Computed values

| crystal | symmetry | observed | functional | result |
|---|---|---|---|---|
| LaPtBH | P4/nmm, no. 129 | - | r²SCAN | formation energy per atom -0.65 eV/atom |
| SrHgSbF | P4/nmm, no. 129 | - | r²SCAN | calculated band gap E_g 0.00 eV |
| BaTa2O6 | P4/mmm | BaTa2O6 (hexagonal, P6/mmm): density 7.65 g/cm³ (experimental density) | r²SCAN | crystallographic density D_x 7.77 g/cm³; E_compound − E_competing phases 56 meV/atom; cohesion energy 7.08 eV/atom |
| LiSbO3 | R-3, no. 148 | - | HSE | magnetic moment 0.00 μB/atom |
| BaMgZn | Pnma, no. 62 | - | GGA-PBE | crystallographic density D_x 4.09 g/cm³; E_compound − E_competing phases 4 meV/atom; cohesion energy 1.64 eV/atom; electronic DOS g(E_F) 0.65 per eV per atom |
| Re2B | P63/mmc | - | r²SCAN | K_0 374 GPa |
| LiTlHgTe2 | I-4m2, no. 119 | - | HSEsol | V/N 28.8 Å^3/atom |
| RuO2F | C2/c, no. 15 | - | r²SCAN | largest local moment 0.91 μ_B; μ_0M_s 0.00 T; energy of the lowest non-ferromagnetic order relative to the ferromagnetic state -42 meV per magnetic atom |
| Zr2O | P312, no. 149 | - | r²SCAN | magnetic moment 0.00 μB/atom |
| Yb5Ag3 | I4/mcm | density 8.41 g/cm³ (Cr5B3 type, X-ray density, X-ray diffraction) | r²SCAN | crystallographic density D_x 9.07 g/cm³; E_compound − E_competing phases 2 meV/atom; cohesion energy 2.63 eV/atom; electronic DOS g(E_F) 0.97 per eV per atom |
| LiCrTc2O6 | R3 | - | r²SCAN | V/N 10.2 Å^3/atom |
| Ti3PtN | Pm-3m, no. 221 | - | r²SCAN | crystallographic density D_x 8.62 g/cm³; cohesion energy 6.24 eV/atom; electronic DOS g(E_F) 0.45 per eV per atom |